Simulation summary

compound  symmetry  system  functional  remark  result
bare β-Si3N4(0001)  -  C atom (bonded to H and 2 C, and to N of the surface) of intact adsorbed RuCp2, coverage 0.67 per nm²  PBEsol ΔSCF on r2SCAN+rVV10 geometries  not checked against measurements; the surface is metastable, as it has a lower form; partly dissociated, with a bond stretched by over 18%  core-level C 1s binding-energy shift (relative to C bonded to H, 2 C and Ru in gaseous RuCp2) 1.20 eV
bilayer of GaSe-type Ga2SSe (S-Ga-Ga-Se from the bottom) on ZrS2 in AbC CaaC stacking  -  stacking listed bottom to top, anions in uppercase, layers strained to a common in-plane lattice constant  optB86b-vdW  not checked against measurements  electrostatic potential offset between vacuum plateaus (top minus bottom) 402.7 mV
a single Cu adatom at a B step (with a triangular microfacet) of Mg(0001)  -  -  r2SCAN+rVV10  this method missed its lab check on metal adatoms; the adatom is metastable, as it's lower once it enters or rearranges the surface  adatom binding energy at the foot of the step, relative to the free atom (negative if bound) -3.470 eV
Al  Fm-3m  substitutional-interstitial Ta-O pair (Ta on the Al site), separated by 4.31 Å, 1 host atom adjacent to both, 4 Al around O, 108-site supercell  RPBE on rescaled r2SCAN geometries  not checked against measurements; the interaction reaches far, so further shells and periodic images may matter  Eb (positive if bound) 0.082 eV
ordered Mg0.75Cd0.25Te  P-43m  B at the Te position (B_Te), chemically ordered alloy, growth conditions giving the lowest formation energy, Δμ(B) = -0.04 eV, Δμ(Te) = -1.03 eV with respect to elemental B and Te  r2SCAN+rVV10 with HSE06 band edges  not checked against measurements  ΔEf(q = +3) with the Fermi energy at the VBM 3.14 eV; ΔEf(q = +2) with the Fermi energy at the VBM 3.65 eV; ΔEf(q = +1) with the Fermi energy at the VBM 4.39 eV; ΔEf(q = 0) with the Fermi energy at the VBM 4.99 eV; ΔEf(q = -1) with the Fermi energy at the VBM 6.32 eV; ΔEf(q = -2) with the Fermi energy at the VBM 8.65 eV
gas-phase dissociative ionization e⁻ + Mo(CO)5(py) → Mo(CO)4(py)⁺ + CO + 2 e⁻  -  py: pyridine  ωB97M-V//ωB97X-D3(BJ)  not checked against measurements; far from the other functionals  thermochemical threshold Eth(0 K) 8.20 eV
a-InGaZnO (In:Ga:Zn = 1:3:2)  -  Ga atom (bonded to 4 O; 3.13 Å from the defect) at interstitial H (charge +1; as a hydroxyl; nearest metals Zn at 2.3 Å, Ga at 2.3 Å, Zn at 2.8 Å, Ga at 2.9 Å and Ga at 3.0 Å)  HSE06 on r2SCAN geometries  such values missed their lab check; a learned potential made the glass; includes a lasting rearrangement of the glass  ⁷¹Ga NMR quadrupolar coupling parameter C_Q 25.4 MHz
isolated Sn adatom on an unsupported SnO monolayer  -  -  r2SCAN+rVV10  such values missed their lab check  double acceptor level (1−/2−) below Ec 0.00 eV
excess Ru atom in non-crystalline GeSe  -  charge q = +4, EF − E_VBM = Eg/2, mean of the per-cell minimum-energy sites  DD-PBE0 on r2SCAN geometries  not checked against measurements; a learned potential made the glass; charge or spin leaves the guest in some cells  solution energy relative to an isolated Ru atom -4.94 eV
hexagonal La2O3  -  Si-vacancy pair (Si_La–V_O), defect charge 0, S = 1/2, O position (4 × La, d_avg = 2.39 Å), ~Cs point symmetry  r2SCAN on HSE06 geometries  this charge is never the stable one  sum of La atomic spin populations 0.64 electrons; sum of O atomic spin populations 0.34 electrons; sum of Si atomic spin populations 0.01 electrons
ZrN  Fm-3m  Ga migration by the interstitial mechanism  PBEsol on r2SCAN geometries  not checked against measurements  Em (3D) 2.76 eV; solution energy at the highest saddle point, relative to bulk Ga 11.01 eV; energy of the true interstitial relative to the lowest-energy configuration, in which it occupies a host site 1.77 eV; activation energy for migration as a true interstitial, with no stop on a host atom's site 0.99 eV
a shorted capacitor of polar (Pca21) ZrO2 (111) between Ru(0001) electrodes  -  6 cation planes thick, hcp Ru strained to fit the film, abrupt single-domain model, polarization counted from cubic fluorite, with 1/2 F added for each outermost cation at its top interface, polarized away from the top interface  TASK on r2SCAN+rVV10 geometries  the same calculation in HSE06 missed its lab check  conduction-band offset from the electrode Fermi level (P away from the interface) 1.97 eV; Φn (P pointing toward the interface) 2.25 eV; hole SBH at the interface on the tail side of the polarization vector 3.16 eV; p-type SBH (polarization into the interface) 2.88 eV